First-principles data

HfZrO4 [Pc], vacancy of Zr, net spin 0 μB at charge -2 and 1 μB at charge -3, in a metastable form at charge -3 by DD-r2SCAN (remark: a lower electronic state was found; one charge is never the lowest (negative U); one vibration describes it poorly; from an extrapolated curve; such barriers missed their lab check, and real ones can be far lower) -> classical electron capture barrier at charge -2 from the configuration coordinate diagram 0.04 eV, E_b (Marcus), electron capture, q = -2 0.01 eV
initially clean asymmetric-dimer Si(100)-p(2×2) with Cl added to a coverage of 1.7 × 10¹⁴ atoms/cm², recoil ejection of Cl from the surface, T = 0 K, cell area A = 1.18 nm², outward recoil ⊥ surface, outermost Cl bound to 1 surface Si by r2SCAN molecular dynamics (remark: not checked against measurements) -> estimated residual outward kinetic energy of Cl after escape, for a recoil energy of 5.063 eV 0.06 eV, estimated residual outward kinetic energy of Cl after escape, for a recoil energy of 6.027 eV 1.33 eV
a-InGaZnO (In:Ga:Zn = 1:1:2), Zn atom (bonded to 5 O; 3.93 Å from the defect) at an O vacancy (charge 0; the missing O was bonded to 2 In and 2 Zn; nearest metals Zn at 1.7 Å, In at 1.8 Å, In at 2.5 Å, Zn at 2.6 Å and Zn at 3.5 Å) by LAK on r2SCAN geometries (remark: such values missed their lab check; a learned potential made the glass) -> ⁶⁷Zn C_Q -20.9 MHz
gaseous RuF2(OH)⁺, triplet, cation of: difluoro(hydroxo)ruthenium by ωB97X-D3(BJ) -> ZPE 0.508 eV, lowest harmonic wavenumber ν̃_min 147 cm-1, highest harmonic frequency ω_max 3656 cm-1
the gas-phase dissociative electron attachment e⁻ + AlCpCl → AlCl⁻ + Cp by B2GP-PLYP-D3(BJ)//ωB97X-D3(BJ) (remark: not checked against measurements) -> thermochemical threshold E_th(0 K) 1.50 eV
single Re atom on freestanding 1H-MoS2 monolayer with an S divacancy formed by removing the top and bottom S atoms of one column by HSE06+rVV10 on r2SCAN+rVV10 geometries (remark: not checked against measurements; leaving the opening costs more) -> cross-layer diffusion barrier starting at the landing site 2.21 eV
WC [P-6m2], H migration by the interstitial mechanism, at the highest saddle for diffusion along [001], H next to 1 C by DFT (r2SCAN) -> Bader charge on H 0.10 e, H Bader volume 1.9 Å^3
the gas-phase dissociation W(NtBu)2⁻ → W(NtBu) + NtBu⁻ by ωB97M-V//ωB97X-D3(BJ) (remark: not checked against measurements) -> reaction energy for dissociation at 0 K 6.24 eV
MoN [Pnma], Cu dopant on a N site, Δμ_i ≤ 0 and vacancy E_f ≥ 0 as the only bounds on the rich limits, no limits from other compounds by DFT (r2SCAN) (remark: not checked against measurements; the perfect host can distort, which makes this less sure) -> solution energy of Cu under Mo-rich conditions, relative to bulk Cu 4.03 eV, solution energy of Cu under N-rich conditions, relative to bulk Cu 5.06 eV
C_S point defect in suspended monolayer 1T-HfS2 by dielectric-dependent range-separated hybrid r2SCAN (remark: the same atoms are lower as another defect; such values missed their lab check) -> (1+/0) CTL above the VBM 1.28 eV, (1+/0) CTL below the CBM 1.77 eV, (+1/0) charge transition level relative to the vacuum level -6.21 eV, (0/2-) CTL above the VBM 1.68 eV, (0/2-) CTL below the CBM 1.37 eV, (0/-2) charge transition level relative to the vacuum level -5.81 eV
an extra Co atom in amorphous HfO2, mean over cells' lowest sites by HSE06 on r2SCAN geometries (remark: not checked against measurements; a learned potential made the glass; an electronic state is unsure) -> (0/1-) CTL above the VBM 4.67 eV
β-Si3N4(0001) bearing 6.0 NH2 groups and 6.0 NH groups per nm², reaction N-Ti(NMe2)3* + NH3 → N-Ti(NH2)(NMe2)2* + HNMe2 (co-reactant's ligand exchange; following N-H* + Ti(NMe2)4 → N-Ti(NMe2)3* + HNMe2; the grafted Ti is bonded to one NH of the surface), cell cross-section 1.50 nm² parallel to the surface by HSE06-D3(BJ)//r2SCAN+rVV10 (remark: not checked against measurements) -> adsorption energy before reaction, E(adsorbed) − E(separated) -0.34 eV, E_rxn (separated products vs. separated reactants) -0.04 eV, reaction energy to the adsorbed product state, referenced to the separated reactants, before desorption 0.24 eV
neutral Ba atom interacting with a neutral Os atom in vacuum, lowest-energy electronic solution found, vs. two non-interacting atoms by scalar-relativistic CCSD(T) (remark: not checked against measurements; lacks spin-orbit coupling, which matters here) -> interaction energy at a separation of 2 Å 0.181 eV, interaction energy at a separation of 2.2 Å -1.480 eV
gaseous dimethylzinc (ZnMe2), Zn atom (bonded to 2 C), free molecule by r2SCAN+rVV10 -> length of the Zn–C bond 1.91 Å
an O dangling bond (backed by one Hf) near the interface of amorphous HfO2 on monolayer WS2, 2.0 Å into the amorphous HfO2 from interface 1 by HSE06+D3(BJ) (remark: one site in one model; a metastable level; this method missed its lab check; includes rebonding) -> ΔQ (+1/0) 9.5 amu^½ Å
pristine cobalt (0001) substrate, O atom (in CO; bonded to C) of the adsorbed product of the step Ru(dmbd)(CO)3 → Ru(dmbd)(CO)2* + CO* (dmbd = 2,3-dimethylbutadiene), coverage = 1.19/nm2 by r2SCAN ΔSCF on r2SCAN+rVV10 geometries (remark: its lab check passed, but had no case like this; the product may have lower forms) -> O 1s core-level binding energy (CLBE, Fermi-level reference, aligned to one measured peak) 530.81 eV